Relaxed structures from a DFT study of the reaction O-SnMe(NMe2)2* + O3 → O-Sn(NMe2)2(OOOMe)* (oxidant's insertion; following O-H* + SnMe(NMe2)3 → O-SnMe(NMe2)2* + HNMe2; the grafted Sn is bonded to one O of the surface) on α-cristobalite SiO2(101) with 4.9 single silanols per nm²

They can include metastable forms and reference structures, such as a clean host or a free molecule. Learned potentials proposed many of the starting structures, and made any amorphous part.

A slab (C5H30N2O64Si32Sn), relaxed in r2SCAN+rVV10 with the first 40 atoms held:
134
Lattice="12.8567 0 0 -2.0524 12.6918 0 0 0 25" pbc="T T F"
H 7.08 2.814 6
H 3.353 5.987 6
H -0.375 9.16 6
H 8.755 12.333 6
H 1.73 0.184 6.474
H 10.859 3.357 6.474
H 7.132 6.53 6.474
H 3.405 9.703 6.474
O 5.86 1.102 7.332
O 2.133 4.275 7.332
O 11.262 7.448 7.332
O 7.535 10.621 7.332
Si 6.589 2.542 7.355
Si 2.862 5.715 7.355
Si -0.866 8.888 7.355
Si 8.264 12.061 7.355
Si 2.254 0.295 7.843
O 9.267 0.518 7.774
Si 11.383 3.467 7.843
O 5.539 3.691 7.774
Si 7.656 6.64 7.843
O 1.812 6.864 7.774
Si 3.929 9.813 7.843
O 10.941 10.037 7.774
O 0 2.816 7.898
O 9.129 5.989 7.898
O 5.402 9.162 7.898
O 1.675 12.335 7.898
Si 5.232 0.017 8.345
O 2.383 1.84 8.29
Si 1.505 3.19 8.345
O 11.512 5.013 8.29
Si 10.634 6.363 8.345
O 7.785 8.186 8.29
Si 6.907 9.536 8.345
O 4.058 11.358 8.29
O 7.806 2.577 8.414
O 4.078 5.75 8.414
O 0.351 8.923 8.414
O 9.481 12.096 8.414
Si 10.775 11.239 8.845
Si 9.109 1.721 8.853
O 10.408 2.68 8.863
Si 5.376 4.89 8.859
O 6.681 5.845 8.864
Si 1.65 8.065 8.853
O 2.955 9.018 8.864
O -0.774 12.188 8.867
O 5.235 0.646 9.838
O 1.518 3.856 9.806
O 10.672 7.003 9.824
O 6.947 10.162 9.828
O 10.522 10.662 10.332
O 8.961 1.152 10.36
O 5.18 4.329 10.366
O 1.45 7.499 10.355
O 0.155 2.124 11.231
O 9.216 5.314 11.209
O 5.502 8.475 11.237
O 1.775 11.643 11.235
Si 4.608 0.372 11.307
Si 0.887 3.573 11.254
Si 9.997 6.732 11.255
Si 6.28 9.898 11.266
O -0.173 4.74 11.617
O 8.968 7.926 11.596
O 5.263 11.103 11.593
O 3.592 1.563 11.712
Si 11.054 10.826 11.846
Si 9.433 1.361 11.897
Si 5.656 4.508 11.907
Si 1.922 7.692 11.892
O -0.338 10.172 11.983
O 7.142 3.917 12.123
O 3.4 7.086 12.118
O 10.915 0.778 12.172
O 9.523 2.925 12.291
O 2.076 3.638 12.334
O 5.763 6.071 12.313
O 2.024 9.243 12.321
O -1.659 12.378 12.274
O 5.794 0.363 12.41
Si 12.479 1.104 12.381
Si 8.684 4.299 12.362
O 11.148 6.743 12.394
Si 4.943 7.458 12.375
O 7.439 9.911 12.396
Si 1.177 10.625 12.352
Si -0.387 5.878 12.748
Si 8.755 9.043 12.748
O 8.382 0.561 12.823
Si 3.336 2.731 12.814
O 0.883 6.876 12.833
O 10.031 10.038 12.831
Si 5.085 12.222 12.756
O 4.642 3.697 12.871
O -0.079 1.783 13.836
O 8.9 5.026 13.813
O 5.121 8.18 13.831
O 1.292 11.355 13.766
H 0.869 1.905 14.042
O 2.832 2.166 14.23
H 9.803 4.979 14.157
O -0.728 5.177 14.181
H 8.687 7.376 14.232
H 6.024 8.212 14.174
O 8.455 8.312 14.173
H 4.772 10.546 14.18
O 4.972 11.489 14.2
H -0.353 4.303 14.337
H 3.2 1.453 14.882
H 10.856 10.678 15.148
H 2.821 8.966 15.193
H -1.904 12.444 15.327
H 3.351 12.66 15.426
H 0.529 8.028 15.647
Sn 0.555 11.384 15.598
C -1.564 11.49 15.727
N 3.48 0.492 16.11
C 2.741 9.451 16.177
H 3.371 10.342 16.171
C 4.937 0.486 16.263
H 5.304 1.519 16.27
N 1.371 9.79 16.54
C 0.53 8.599 16.589
H -0.502 8.861 16.833
H 10.997 11.396 16.771
H 3.153 8.756 16.918
H 1.75 1.202 17.086
H 5.258 0.009 17.198
C 2.834 1.188 17.224
H 3.177 2.228 17.251
H 0.893 7.927 17.376
H 3.059 0.733 18.197

A slab (C5H30N2O64Si32Sn), relaxed in r2SCAN+rVV10 with the first 40 atoms held:
134
Lattice="12.8567 0 0 -2.0524 12.6918 0 0 0 25" pbc="T T F"
H 7.08 2.814 6
H 3.353 5.987 6
H -0.375 9.16 6
H 8.755 12.333 6
H 1.73 0.184 6.474
H 10.859 3.357 6.474
H 7.132 6.53 6.474
H 3.405 9.703 6.474
O 5.86 1.102 7.332
O 2.133 4.275 7.332
O 11.262 7.448 7.332
O 7.535 10.621 7.332
Si 6.589 2.542 7.355
Si 2.862 5.715 7.355
Si -0.866 8.888 7.355
Si 8.264 12.061 7.355
Si 2.254 0.295 7.843
O 9.267 0.518 7.774
Si 11.383 3.467 7.843
O 5.539 3.691 7.774
Si 7.656 6.64 7.843
O 1.812 6.864 7.774
Si 3.929 9.813 7.843
O 10.941 10.037 7.774
O 0 2.816 7.898
O 9.129 5.989 7.898
O 5.402 9.162 7.898
O 1.675 12.335 7.898
Si 5.232 0.017 8.345
O 2.383 1.84 8.29
Si 1.505 3.19 8.345
O 11.512 5.013 8.29
Si 10.634 6.363 8.345
O 7.785 8.186 8.29
Si 6.907 9.536 8.345
O 4.058 11.358 8.29
O 7.806 2.577 8.414
O 4.078 5.75 8.414
O 0.351 8.923 8.414
O 9.481 12.096 8.414
Si 9.108 1.721 8.85
Si 10.775 11.239 8.847
O 10.407 2.679 8.862
Si 5.378 4.89 8.855
O 6.679 5.847 8.863
Si 1.65 8.068 8.859
O 2.956 9.018 8.864
O -0.773 12.186 8.867
O 5.29 0.651 9.819
O 1.539 3.813 9.834
O 10.66 7.006 9.823
O 6.903 10.156 9.835
O 8.943 1.147 10.35
O 5.19 4.303 10.349
O 10.515 10.673 10.337
O 1.449 7.547 10.378
Si 4.602 0.408 11.249
O 0.071 2.14 11.231
O 9.164 5.358 11.216
O 1.767 11.676 11.22
Si 0.877 3.547 11.277
Si 9.977 6.758 11.257
O 5.472 8.539 11.343
Si 6.26 9.955 11.301
O 3.569 1.615 11.528
O -0.129 4.767 11.614
O 8.973 7.972 11.6
O 5.272 11.187 11.628
Si 9.406 1.384 11.883
Si 5.644 4.509 11.891
Si 1.907 7.729 11.925
Si 11.043 10.85 11.852
O -0.337 10.216 11.967
O 10.867 0.756 12.169
O 9.535 2.957 12.235
O 7.126 3.917 12.152
O 3.374 7.109 12.151
O 5.734 6.075 12.262
Si 1.169 10.661 12.336
O -1.666 12.408 12.267
O 5.736 0.441 12.398
Si 12.423 1.106 12.38
O 2.012 3.514 12.429
Si 8.671 4.314 12.36
O 11.133 6.736 12.388
Si 4.922 7.463 12.429
O 2.006 9.282 12.384
O 7.451 9.977 12.397
Si -0.393 5.891 12.749
O 8.327 0.656 12.832
Si 3.357 2.661 12.757
O 4.609 3.694 12.835
O 0.854 6.914 12.85
Si 8.749 9.087 12.755
O 10.036 10.067 12.845
Si 5.032 12.304 12.783
O -0.171 1.784 13.842
O 8.902 5.001 13.825
O 1.276 11.391 13.795
H 0.982 12.314 13.831
O 5.077 8.046 13.935
H 0.747 1.755 14.148
O 3.095 1.831 14.114
H 9.814 4.977 14.148
O -0.739 5.162 14.167
H 5.965 8.297 14.218
O 8.419 8.357 14.171
O 4.852 11.619 14.209
H -0.389 4.273 14.294
H 8.683 7.435 14.262
H 3.877 1.403 14.698
H 6.484 1.871 14.696
H 2.734 9.362 15.3
C 5.904 1.999 15.612
H 5.405 2.971 15.553
N 4.883 0.94 15.723
Sn 3.746 11.736 15.828
H 8.491 0.368 15.93
C 2.56 10.008 16.159
H 1.507 10.268 16.212
H 6.583 2.008 16.472
H 7.165 11.639 16.683
H 3.598 2.108 16.915
C 6.477 12.481 16.854
H 3.34 0.365 17.049
C 4.106 1.14 16.959
H 2.89 9.514 17.07
N 5.151 12.045 17.253
H 8.969 0.426 17.634
H 4.738 1.124 17.856
H 5.808 10.31 18.312
C 5.181 11.208 18.434
H 4.176 10.88 18.71
H 5.582 11.769 19.289

A slab (C5H30N2O64Si32Sn), relaxed in r2SCAN+rVV10 with the first 40 atoms held:
134
Lattice="12.8567 0 0 -2.0524 12.6918 0 0 0 25" pbc="T T F"
H 7.08 2.814 6
H 3.353 5.987 6
H -0.375 9.16 6
H 8.755 12.333 6
H 1.73 0.184 6.474
H 10.859 3.357 6.474
H 7.132 6.53 6.474
H 3.405 9.703 6.474
O 5.86 1.102 7.332
O 2.133 4.275 7.332
O 11.262 7.448 7.332
O 7.535 10.621 7.332
Si 6.589 2.542 7.355
Si 2.862 5.715 7.355
Si -0.866 8.888 7.355
Si 8.264 12.061 7.355
Si 2.254 0.295 7.843
O 9.267 0.518 7.774
Si 11.383 3.467 7.843
O 5.539 3.691 7.774
Si 7.656 6.64 7.843
O 1.812 6.864 7.774
Si 3.929 9.813 7.843
O 10.941 10.037 7.774
O 0 2.816 7.898
O 9.129 5.989 7.898
O 5.402 9.162 7.898
O 1.675 12.335 7.898
Si 5.232 0.017 8.345
O 2.383 1.84 8.29
Si 1.505 3.19 8.345
O 11.512 5.013 8.29
Si 10.634 6.363 8.345
O 7.785 8.186 8.29
Si 6.907 9.536 8.345
O 4.058 11.358 8.29
O 7.806 2.577 8.414
O 4.078 5.75 8.414
O 0.351 8.923 8.414
O 9.481 12.096 8.414
Si 9.107 1.721 8.849
Si 10.775 11.239 8.848
O 10.407 2.678 8.862
Si 5.378 4.89 8.854
O 6.679 5.848 8.863
Si 1.65 8.068 8.859
O 2.956 9.018 8.864
O -0.773 12.187 8.866
O 5.286 0.65 9.82
O 1.539 3.812 9.835
O 10.66 7.006 9.823
O 6.904 10.155 9.835
O 8.938 1.148 10.348
O 5.192 4.303 10.348
O 10.522 10.675 10.339
O 1.447 7.547 10.378
O 0.067 2.143 11.235
O 9.162 5.362 11.219
O 1.765 11.682 11.233
Si 4.6 0.413 11.252
Si 0.875 3.549 11.278
Si 9.976 6.762 11.257
O 5.468 8.545 11.345
Si 6.26 9.958 11.301
O 3.571 1.624 11.528
O -0.13 4.77 11.612
O 8.975 7.978 11.598
O 5.273 11.193 11.621
Si 9.404 1.386 11.88
Si 5.646 4.515 11.889
Si 1.907 7.728 11.924
Si 11.046 10.854 11.857
O -0.335 10.222 11.982
O 3.374 7.105 12.144
O 10.863 0.753 12.161
O 9.536 2.959 12.23
O 7.126 3.919 12.154
O 5.739 6.082 12.255
Si 1.174 10.661 12.349
O -1.666 12.413 12.269
O 5.739 0.449 12.397
Si 12.417 1.107 12.379
O 2.008 3.515 12.432
Si 8.672 4.316 12.362
O 11.132 6.74 12.388
Si 4.92 7.465 12.429
O 2.009 9.281 12.381
O 7.45 9.979 12.398
Si -0.394 5.894 12.748
O 8.327 0.66 12.832
Si 3.359 2.67 12.757
O 4.607 3.707 12.833
O 0.855 6.915 12.85
Si 8.749 9.091 12.756
O 10.034 10.073 12.846
Si 5.032 12.308 12.777
O -0.193 1.783 13.846
O 8.904 4.997 13.829
O 1.29 11.382 13.81
O 5.067 8.041 13.937
H 1 12.306 13.853
O 3.113 1.842 14.118
H 9.817 4.976 14.149
H 0.721 1.752 14.161
O -0.742 5.164 14.165
H 5.947 8.308 14.227
O 8.423 8.36 14.171
O 4.852 11.614 14.199
H -0.391 4.276 14.293
H 8.686 7.437 14.263
H 6.547 1.926 14.64
H 3.913 1.454 14.7
H 5.491 3.065 15.476
H 2.814 9.428 15.526
C 5.98 2.089 15.559
N 4.955 1.043 15.722
H 6.744 12.599 15.67
Sn 3.828 11.835 15.853
C 2.616 10.158 16.31
H 1.564 10.426 16.299
H 6.677 2.123 16.405
C 6.621 12.629 16.753
H 3.687 2.244 16.9
C 4.203 1.28 16.965
H 3.445 0.505 17.099
H 8.75 0.987 17.079
N 5.37 12.012 17.143
H 7.465 12.087 17.198
H 2.913 9.756 17.277
H 4.848 1.304 17.853
C 5.141 12.042 18.569
H 4.194 11.558 18.825
H 7.168 0.373 18.981
H 5.937 11.502 19.1

A slab (C5H30N2O64Si32Sn), relaxed in r2SCAN+rVV10 with the first 40 atoms held:
134
Lattice="12.8567 0 0 -2.0524 12.6918 0 0 0 25" pbc="T T F"
H 7.08 2.814 6
H 3.353 5.987 6
H -0.375 9.16 6
H 8.755 12.333 6
H 1.73 0.184 6.474
H 10.859 3.357 6.474
H 7.132 6.53 6.474
H 3.405 9.703 6.474
O 5.86 1.102 7.332
O 2.133 4.275 7.332
O 11.262 7.448 7.332
O 7.535 10.621 7.332
Si 6.589 2.542 7.355
Si 2.862 5.715 7.355
Si -0.866 8.888 7.355
Si 8.264 12.061 7.355
Si 2.254 0.294 7.843
O 9.266 0.518 7.774
Si 11.383 3.467 7.843
O 5.539 3.691 7.774
Si 7.656 6.64 7.843
O 1.812 6.864 7.774
Si 3.929 9.813 7.843
O 10.942 10.037 7.774
O 0 2.816 7.898
O 9.129 5.989 7.898
O 5.402 9.162 7.898
O 1.675 12.335 7.898
Si 5.232 0.017 8.345
O 2.383 1.84 8.29
Si 1.505 3.19 8.345
O 11.512 5.013 8.29
Si 10.634 6.363 8.345
O 7.785 8.186 8.29
Si 6.907 9.536 8.345
O 4.058 11.358 8.29
O 7.806 2.577 8.414
O 4.078 5.75 8.414
O 0.351 8.923 8.414
O 9.48 12.096 8.414
Si 10.774 11.238 8.848
Si 9.109 1.72 8.853
O 10.408 2.68 8.863
Si 5.376 4.889 8.854
O 6.679 5.846 8.865
Si 1.651 8.066 8.855
O 2.954 9.02 8.864
O -0.775 12.188 8.866
O 5.244 0.649 9.836
O 1.523 3.854 9.806
O 10.673 7.005 9.823
O 6.922 10.17 9.828
O 5.183 4.293 10.345
O 10.52 10.665 10.336
O 8.956 1.153 10.358
O 1.472 7.505 10.363
O 0.127 2.146 11.234
Si 0.874 3.585 11.249
O 9.201 5.339 11.214
O 1.755 11.664 11.224
Si 4.598 0.387 11.295
Si 9.995 6.75 11.257
O 5.483 8.514 11.268
Si 6.267 9.933 11.28
O -0.171 4.77 11.593
O 8.978 7.955 11.593
O 5.261 11.141 11.628
O 3.586 1.591 11.676
Si 9.426 1.372 11.894
Si 5.664 4.505 11.877
Si 1.932 7.707 11.904
Si 11.052 10.843 11.852
O -0.34 10.189 11.982
O 7.144 3.907 12.12
O 10.901 0.779 12.175
O 5.776 6.074 12.226
O 3.404 7.104 12.172
O 9.537 2.942 12.268
O 2.056 3.648 12.34
O 2.019 9.263 12.327
Si 1.17 10.645 12.346
O -1.66 12.4 12.257
O 5.759 0.374 12.424
Si 12.463 1.114 12.381
Si 8.684 4.306 12.356
O 11.144 6.753 12.399
Si 4.962 7.458 12.386
O 7.445 9.941 12.391
Si -0.386 5.891 12.741
Si 8.756 9.072 12.746
O 8.362 0.603 12.828
Si 3.336 2.755 12.78
O 0.878 6.897 12.838
O 10.033 10.063 12.844
Si 5.066 12.257 12.793
O 4.639 3.72 12.854
O -0.103 1.795 13.838
O 8.894 5.018 13.815
O 1.262 11.393 13.753
O 5.202 8.074 13.87
H 0.84 1.863 14.071
H 6.117 8.273 14.113
O 2.865 2.17 14.207
H 9.8 4.983 14.151
O -0.711 5.157 14.162
H 8.666 7.395 14.219
O 8.434 8.33 14.163
H -0.385 4.255 14.265
O 4.987 11.611 14.265
H 4.312 10.951 14.547
H 3.368 1.519 14.789
H 2.045 8.62 14.892
H 5.977 0.642 15.405
H 3.592 8.127 15.564
C 2.718 8.756 15.741
Sn 1.515 11.394 15.692
N 3.144 10.159 15.837
H 5.372 2.231 15.905
N 3.977 0.675 16.088
C 5.359 1.159 16.137
H -0.6 9.803 16.113
H -1.129 11.495 16.084
C -0.381 10.807 16.474
H 2.211 8.405 16.651
H 4.932 9.734 16.832
H 3.173 2.366 17.029
C 4.038 10.35 16.978
H 4.363 11.389 17.039
H 2.133 0.944 17.085
H 5.808 1.027 17.13
C 3.17 1.278 17.15
H -0.392 10.82 17.562
H 3.588 10.057 17.938
H 3.551 1.049 18.154

A slab (C5H30N2O64Si32Sn), relaxed in r2SCAN+rVV10 with the first 40 atoms held:
134
Lattice="12.8567 0 0 -2.0524 12.6918 0 0 0 27.5" pbc="T T F"
H 7.08 2.814 6
H 3.353 5.987 6
H -0.375 9.16 6
H 8.755 12.333 6
H 1.73 0.184 6.474
H 10.859 3.357 6.474
H 7.132 6.53 6.474
H 3.405 9.703 6.474
O 5.86 1.102 7.332
O 2.133 4.275 7.332
O 11.262 7.448 7.332
O 7.535 10.621 7.332
Si 6.589 2.542 7.355
Si 2.862 5.715 7.355
Si -0.866 8.888 7.355
Si 8.264 12.061 7.355
Si 2.254 0.294 7.843
O 9.266 0.518 7.774
Si 11.383 3.467 7.843
O 5.539 3.691 7.774
Si 7.656 6.64 7.843
O 1.812 6.864 7.774
Si 3.929 9.813 7.843
O 10.942 10.037 7.774
O 0 2.816 7.898
O 9.129 5.989 7.898
O 5.402 9.162 7.898
O 1.675 12.335 7.898
Si 5.232 0.017 8.345
O 2.383 1.84 8.29
Si 1.505 3.19 8.345
O 11.512 5.013 8.29
Si 10.634 6.363 8.345
O 7.785 8.186 8.29
Si 6.907 9.536 8.345
O 4.058 11.358 8.29
O 7.806 2.577 8.414
O 4.078 5.75 8.414
O 0.351 8.923 8.414
O 9.48 12.096 8.414
Si 10.775 11.238 8.848
Si 9.109 1.72 8.853
O 10.408 2.68 8.863
Si 5.376 4.889 8.853
O 6.679 5.846 8.865
Si 1.652 8.066 8.855
O 2.954 9.02 8.864
O -0.775 12.188 8.866
O 5.244 0.649 9.836
O 1.521 3.854 9.807
O 10.674 7.006 9.823
O 6.921 10.171 9.827
O 5.182 4.293 10.344
O 10.52 10.663 10.335
O 8.956 1.152 10.358
O 1.473 7.504 10.362
O 0.129 2.145 11.236
O 9.204 5.338 11.214
O 1.755 11.665 11.225
Si 4.599 0.387 11.296
Si 0.875 3.584 11.25
Si 9.995 6.75 11.256
O 5.484 8.514 11.268
Si 6.268 9.934 11.28
O -0.17 4.768 11.599
O 8.977 7.954 11.592
O 5.26 11.14 11.629
O 3.586 1.591 11.676
Si 9.427 1.371 11.894
Si 5.665 4.504 11.876
Si 1.934 7.707 11.902
Si 11.053 10.84 11.851
O -0.339 10.187 11.98
O 7.145 3.907 12.116
O 10.902 0.777 12.173
O 5.777 6.073 12.225
O 3.406 7.104 12.171
O 9.538 2.941 12.269
O 2.058 3.648 12.34
O 2.022 9.264 12.325
Si 1.171 10.645 12.346
O -1.659 12.397 12.256
O 5.76 0.374 12.424
Si 12.464 1.112 12.381
Si 8.684 4.305 12.355
O 11.145 6.755 12.397
Si 4.964 7.457 12.385
O 7.447 9.943 12.389
Si -0.386 5.894 12.742
Si 8.756 9.071 12.745
O 8.363 0.602 12.828
Si 3.337 2.755 12.781
O 0.88 6.898 12.837
O 10.034 10.059 12.843
Si 5.067 12.257 12.794
O 4.64 3.72 12.853
O -0.102 1.79 13.839
O 8.891 5.018 13.814
O 1.262 11.391 13.754
O 5.206 8.072 13.87
H 0.841 1.86 14.071
H 6.121 8.271 14.111
O 2.866 2.171 14.208
H 9.797 4.983 14.152
O -0.714 5.17 14.168
H 8.662 7.392 14.217
O 8.431 8.328 14.161
H -0.378 4.273 14.281
O 4.988 11.613 14.266
H 4.315 10.952 14.549
H 3.363 1.514 14.79
H 2.061 8.615 14.888
H 5.966 0.638 15.404
H 3.605 8.124 15.569
C 2.729 8.753 15.741
Sn 1.514 11.384 15.693
N 3.15 10.157 15.837
H 5.359 2.225 15.906
N 3.967 0.667 16.089
C 5.348 1.153 16.137
H -0.57 9.758 16.131
H -1.133 11.439 16.076
C -0.372 10.771 16.478
H 2.216 8.401 16.649
H 4.941 9.737 16.828
H 3.157 2.354 17.032
C 4.045 10.35 16.976
H 4.367 11.39 17.036
H 2.124 0.926 17.09
H 5.799 1.022 17.129
C 3.16 1.266 17.153
H -0.386 10.8 17.565
H 3.598 10.056 17.938
H 3.544 1.038 18.156

A slab (C5H30N2O67Si32Sn), relaxed in r2SCAN+rVV10 with the first 40 atoms held:
137
Lattice="12.8567 0 0 -2.0524 12.6918 0 0 0 27.5" pbc="T T F"
H 7.08 2.814 6
H 3.353 5.987 6
H -0.375 9.16 6
H 8.755 12.333 6
H 1.73 0.184 6.474
H 10.859 3.357 6.474
H 7.132 6.53 6.474
H 3.405 9.703 6.474
O 5.86 1.102 7.332
O 2.133 4.275 7.332
O 11.262 7.448 7.332
O 7.535 10.621 7.332
Si 6.589 2.542 7.355
Si 2.862 5.715 7.355
Si -0.866 8.888 7.355
Si 8.264 12.061 7.355
Si 2.254 0.294 7.843
O 9.266 0.518 7.774
Si 11.383 3.467 7.843
O 5.539 3.691 7.774
Si 7.656 6.64 7.843
O 1.812 6.864 7.774
Si 3.929 9.813 7.843
O 10.942 10.037 7.774
O 0 2.816 7.898
O 9.129 5.989 7.898
O 5.402 9.162 7.898
O 1.675 12.335 7.898
Si 5.232 0.017 8.345
O 2.383 1.84 8.29
Si 1.505 3.19 8.345
O 11.512 5.013 8.29
Si 10.634 6.363 8.345
O 7.785 8.186 8.29
Si 6.907 9.536 8.345
O 4.058 11.358 8.29
O 7.806 2.577 8.414
O 4.078 5.75 8.414
O 0.351 8.923 8.414
O 9.48 12.096 8.414
Si 9.11 1.721 8.854
O 10.407 2.68 8.863
Si 5.376 4.891 8.859
O 6.68 5.846 8.864
Si 1.651 8.066 8.851
O 2.954 9.019 8.864
Si 10.777 11.238 8.85
O -0.775 12.19 8.865
O 5.223 0.62 9.848
O 1.515 3.873 9.797
O 10.663 7.009 9.822
O 6.948 10.176 9.82
O 10.547 10.662 10.341
O 8.958 1.157 10.361
O 5.182 4.333 10.367
O 1.461 7.49 10.351
O 0.126 2.176 11.232
Si 0.867 3.619 11.242
O 9.175 5.363 11.224
O 5.448 8.533 11.221
Si 6.251 9.944 11.247
Si 4.585 0.421 11.325
Si 9.975 6.77 11.254
O 1.704 11.724 11.352
O -0.189 4.799 11.578
O 8.961 7.982 11.579
O 5.25 11.167 11.553
O 3.613 1.666 11.663
Si 9.421 1.391 11.898
Si 5.642 4.546 11.909
Si 1.907 7.726 11.888
Si 11.042 10.861 11.869
O -0.363 10.206 12.081
O 10.901 0.818 12.189
O 7.12 3.951 12.158
O 3.382 7.127 12.173
O -1.675 12.424 12.249
O 9.504 2.961 12.269
O 2.051 3.706 12.324
O 5.761 6.121 12.27
O 2.012 9.282 12.279
O 5.779 0.414 12.426
Si 12.467 1.148 12.383
Si 8.666 4.332 12.374
O 11.122 6.778 12.398
Si 4.934 7.5 12.362
O 7.393 9.944 12.393
Si 1.156 10.657 12.454
Si -0.407 5.914 12.732
Si 8.722 9.09 12.736
Si 5.068 12.26 12.74
O 8.365 0.599 12.827
Si 3.314 2.795 12.796
O 0.856 6.924 12.831
O 9.982 10.097 12.836
O 4.609 3.779 12.887
O -0.077 1.822 13.835
O 8.901 5.04 13.829
O 5.171 8.214 13.823
O 1.315 11.25 13.917
H 0.876 1.922 14.041
H 6.093 8.224 14.122
O 8.383 8.341 14.146
H 4.918 10.512 14.098
O 2.805 2.172 14.178
H 9.808 4.994 14.162
O -0.732 5.185 14.154
H 8.693 7.432 14.243
O 4.948 11.474 14.16
H -0.37 4.3 14.287
H 2.994 8.572 14.723
H 3.223 1.46 14.847
H 1.228 8.571 14.923
H -1.661 12.261 15.128
H -1.615 10.483 15.181
H 5.545 0.088 15.303
C 2.177 8.645 15.45
H 5.397 1.797 15.743
C -1.327 11.396 15.7
Sn 0.786 11.451 15.86
N 3.651 0.663 16.027
C 5.11 0.776 16.025
H 2.278 7.811 16.149
N 2.29 9.9 16.144
H 4.241 9.46 16.714
H -1.755 11.404 16.7
H 3.305 2.523 16.928
H 5.539 0.575 17.015
H 1.976 1.372 17.102
C 3.064 1.47 17.104
C 3.354 9.969 17.103
H 3.582 11.001 17.357
O 0.25 9.397 17.463
H 3.046 9.452 18.022
H 3.436 1.181 18.091
O 0.921 11.425 18.081
O 0.585 10.144 18.475

A slab (C5H30N2O64Si32Sn), relaxed in r2SCAN+rVV10 with the first 40 atoms held:
134
Lattice="12.8567 0 0 -2.0524 12.6918 0 0 0 27.5" pbc="T T F"
H 7.08 2.814 6
H 3.353 5.987 6
H -0.375 9.16 6
H 8.755 12.333 6
H 1.73 0.184 6.474
H 10.859 3.357 6.474
H 7.132 6.53 6.474
H 3.405 9.703 6.474
O 5.86 1.102 7.332
O 2.133 4.275 7.332
O 11.262 7.448 7.332
O 7.535 10.621 7.332
Si 6.589 2.542 7.355
Si 2.862 5.715 7.355
Si -0.866 8.888 7.355
Si 8.264 12.061 7.355
Si 2.254 0.294 7.843
O 9.266 0.518 7.774
Si 11.383 3.467 7.843
O 5.539 3.691 7.774
Si 7.656 6.64 7.843
O 1.812 6.864 7.774
Si 3.929 9.813 7.843
O 10.942 10.037 7.774
O 0 2.816 7.898
O 9.129 5.989 7.898
O 5.402 9.162 7.898
O 1.675 12.335 7.898
Si 5.232 0.017 8.345
O 2.383 1.84 8.29
Si 1.505 3.19 8.345
O 11.512 5.013 8.29
Si 10.634 6.363 8.345
O 7.785 8.186 8.29
Si 6.907 9.536 8.345
O 4.058 11.358 8.29
O 7.806 2.577 8.414
O 4.078 5.75 8.414
O 0.351 8.923 8.414
O 9.48 12.096 8.414
Si 10.774 11.238 8.848
Si 9.109 1.72 8.853
O 10.407 2.68 8.863
Si 5.376 4.889 8.854
O 6.679 5.845 8.865
Si 1.652 8.066 8.855
O 2.954 9.02 8.864
O -0.775 12.188 8.866
O 5.245 0.651 9.835
O 1.52 3.854 9.807
O 10.674 7.006 9.823
O 6.921 10.171 9.827
O 5.182 4.292 10.345
O 10.521 10.663 10.336
O 8.957 1.153 10.358
O 1.473 7.504 10.362
O 0.13 2.144 11.238
O 9.206 5.337 11.213
O 1.756 11.664 11.22
Si 4.599 0.387 11.295
Si 0.875 3.584 11.252
Si 9.997 6.749 11.256
O 5.488 8.513 11.268
Si 6.269 9.933 11.281
O -0.169 4.768 11.601
O 8.977 7.952 11.593
O 5.261 11.139 11.63
O 3.586 1.59 11.675
Si 9.427 1.37 11.895
Si 5.666 4.502 11.876
Si 1.935 7.707 11.902
Si 11.054 10.839 11.851
O -0.337 10.187 11.98
O 7.146 3.905 12.114
O 10.903 0.777 12.173
O 5.778 6.072 12.226
O 3.407 7.104 12.169
O 9.538 2.94 12.27
O 2.06 3.648 12.34
O 2.024 9.264 12.323
Si 1.173 10.645 12.343
O -1.659 12.396 12.257
O 5.761 0.374 12.422
Si 12.465 1.111 12.382
Si 8.685 4.304 12.354
O 11.146 6.755 12.397
Si 4.966 7.456 12.386
O 7.449 9.944 12.388
Si -0.384 5.895 12.743
Si 8.757 9.07 12.745
O 8.364 0.601 12.828
Si 3.339 2.753 12.781
O 0.882 6.899 12.837
O 10.036 10.056 12.844
Si 5.066 12.256 12.794
O 4.643 3.718 12.854
O 1.267 11.394 13.75
O -0.101 1.787 13.841
O 8.89 5.019 13.813
O 5.207 8.071 13.87
H 0.843 1.857 14.073
H 6.122 8.266 14.114
O 2.868 2.168 14.207
H 9.795 4.981 14.154
O -0.71 5.172 14.17
H 8.662 7.393 14.219
O 8.429 8.327 14.16
H -0.372 4.277 14.286
O 4.986 11.613 14.267
H 4.312 10.952 14.549
H 3.369 1.516 14.791
H 2.052 8.617 14.882
H 5.974 0.639 15.42
H 3.595 8.123 15.563
C 2.72 8.752 15.735
Sn 1.512 11.388 15.69
N 3.144 10.155 15.835
H 5.367 2.225 15.924
H -1.136 11.473 16.035
N 3.97 0.67 16.09
H -0.595 9.785 16.108
C 5.351 1.153 16.151
C -0.39 10.797 16.453
H 2.207 8.399 16.643
H 4.933 9.729 16.827
H 3.157 2.358 17.03
C 4.039 10.344 16.976
H 4.363 11.383 17.039
H 2.119 0.933 17.077
H 5.794 1.016 17.146
C 3.156 1.269 17.149
H -0.422 10.832 17.539
H 3.591 10.048 17.936
H 3.531 1.039 18.155
